Calculated properties

Q: What does DFT-r2SCAN give for orthorhombic Cu₄MnDyP₃ in Pnma?
A: The Dy 5d PDOS at E_F (states/eV/Dy atom) is 0.089, the Mn 3d PDOS at E_F (states/eV/Mn atom) is 0.062, the Cu 3d PDOS at E_F (states/eV/Cu atom) is 0.019 and the P 3p PDOS at E_F (states/eV/P atom) is 0.051.